DFT results

Task: estimate the DD-r²SCANH with spin-orbit coupling result for CaAs2O6 (P63/mcm).
Answer: excess of the least direct gap over the band gap by DD-r2SCANH 0.31 eV

Task: estimate the DD-r²SCANH with spin-orbit coupling result for chalcopyrite zinc tin phosphide (I-42d, tetragonal).
Answer: excess of the least direct gap over the band gap by DD-r2SCANH 0.00 eV

Q: What does DD-r²SCANH with spin-orbit coupling give for Al2W3(PO4)2S6 (P321, trigonal)?
A: The excess of the least direct gap over the band gap by DD-r2SCANH is 0.08 eV.

Q: What does DD-r²SCANH with spin-orbit coupling give for Sb3AsS6 (Pmc21, orthorhombic)?
A: The excess of the least direct gap over the band gap by DD-r2SCANH is 0.00 eV.